Task: estimate the RPBE ΔSCF on r2SCAN+rVV10 geometries result for a surface W atom (bonded to 10 W, and to Cl and Si of the adsorbate; 0.1 Å above the adsorbate-free surface's top heavy atom; one of 5 alike) beside reacted Si2Cl6 (split into ClSi (on W), Cl2Si (on W) and 3 × Cl (on W)) on bare W(110) (coverage 0.88 per nm²) (remark: its lab check passed, but had no case like this; other products may be lower).
Answer: Fermi-referenced W 4f7/2 XPS binding energy calibrated to a single measured peak 31.32 eV and ΔEB(W 4f7/2) relative to the substrate line -0.07 eV